According to B3PW91, ZnHg2Be2Te5 in I-4m2 has a calculated energy band gap of 1.78 eV.
According to GW (G0W0 from r2SCAN), HfS2 in P-6m2 has a calculated energy band gap of 1.32 eV. Experimentally, HfS2 (P-3m1) has a band gap of 1.9 eV.